Calculated properties

[transition-state theory on r²SCAN+rVV10] OH-terminated amorphous Al2O3 (7.2 OH nm⁻²), reaction O-H* + Ru(tmm)(CO)3 → O-Ru(CO)3(tmm·H)* (Ru(tmm)(CO)3 = tricarbonyl(trimethylenemethane)ruthenium) at a full inhibitor layer of butylphosphonic acid (bound by BuPO3H2 + OH* → PC4H10O3* + H2O; 5.4 per nm²), 1.11 nm² cell, gas at 10 Pa (remark: not checked against measurements; a structure isn't fully relaxed; from a constrained structure, not a true saddle; one patch of a glass that a learned potential made; the final products' energy is unknown; the reference layer relaxed to a lower form; the slab has a lower form; with estimated vibrations): log10 of the net rate per site in s⁻¹, ignoring competing reactions (150 °C) = -156.7, log10 of the net rate per site in s⁻¹, ignoring competing reactions (250 °C) = -127.1, log10 of the net rate per site in s⁻¹, ignoring competing reactions (350 °C) = -106.9
[transition-state theory with Eckart tunneling on ωB97M-V//ωB97X-D3(BJ)] gas-phase reaction between VOCl3 and CH3OH yielding the addition product V(CH3O)(OH)Cl3 (remark: not checked against measurements; may be far slower at low pressure): log10 of the reaction probability per collision (100 °C, high-pressure limit) = -22.4, log10 of the reaction probability per collision (200 °C, high-pressure limit) = -18.9, log10 of the reaction probability per collision (300 °C, high-pressure limit) = -16.5, log10 of the reaction probability per collision (400 °C, high-pressure limit) = -14.8
[transition-state theory on optB88-vdW//r²SCAN+rVV10] bare TiN(100), reaction MoCl5 → MoCl4* + Cl* at a full inhibitor layer of butylphosphonic acid (bound by BuPO3H2 → PC4H10O3* + ½ H2; 5.6 per nm²), less one molecule per cell,, 1.78 nm² cell, gas at 10 Pa (remark: not checked against measurements; a product has no bond to the surface, and might desorb; an unconfirmed saddle; each molecule is taken to wait as the bound ion; the adsorbed precursor is ionized, so this holds only at about one per cell; the product can fall back, so it assumes a further step that takes 1 s; with estimated vibrations): log10 of the net rate per site in s⁻¹, ignoring competing reactions (250 °C) = 0.3, log10 of the net rate per site in s⁻¹, ignoring competing reactions (400 °C) = -2.0, log10 of the net rate per site in s⁻¹, ignoring competing reactions (550 °C) = -4.4
[binary-encounter-Bethe (BEB) theory on Hartree-Fock orbitals with an ωB97M-V threshold] gaseous TiFCl3, name: trichlorofluorotitanium (remark: not checked against measurements; Hartree-Fock's electronic state may differ from DFT's): electron-impact ionization rate coefficient (Maxwellian electrons, kT = 2 eV) = 1.1e-16 m³/s, electron-impact ionization rate coefficient (Maxwellian electrons, kT = 3 eV) = 1.3e-15 m³/s, electron-impact ionization rate coefficient (Maxwellian electrons, kT = 5 eV) = 1.2e-14 m³/s, electron-impact ionization rate coefficient (Maxwellian electrons, kT = 10 eV) = 7.3e-14 m³/s
[transition-state theory on rev-vdW-DF2//r²SCAN+rVV10] Ge(100)-(2×1):H with one H per dimer atom, reaction Ge-H* + BCl3 → Ge-BCl2* + HCl, 1.28 nm² cell, gas at 10 Pa (remark: this method missed its lab check on sticking probabilities; with estimated vibrations): log10 of the net rate per site in s⁻¹, ignoring competing reactions (150 °C) = -12.2, log10 of the net rate per site in s⁻¹, ignoring competing reactions (250 °C) = -9.8, log10 of the net rate per site in s⁻¹, ignoring competing reactions (350 °C) = -8.1, log10 of the net rate per site in s⁻¹, ignoring competing reactions (450 °C) = -6.9
[PBEsol (partly with r²SCAN force constants) + T-matrix] diamond cubic silicon, substitutional fluorine atom, charge +1, F relaxed off the site (remark: not checked against measurements; from a small supercell, whose images affect the defect strongly; rough, as an atom is too loosely held to be harmonic): resonant phonon-scattering frequency = 1.4 THz
[DFT (PBEsol)] GaN:Y (33.3 cat%), layered hexagonal structure with the layers fixed flat, clamped to the wurtzite phase's (0001) plane at +3% biaxial strain, one quasi-random Ga32Y16N48 cell (remark: not checked against measurements): lattice constant a = 3.499 Å, lattice constant c = 4.851 Å
[r²SCAN-D4//ωB97X-D3(BJ)] gas-phase ion-pair formation e⁻ + HfCl3(OPh) → HfCl2(OPh)⁺ + Cl⁻ + e⁻ (remark: not checked against measurements): thermochemical threshold energy at 0 K = 8.82 eV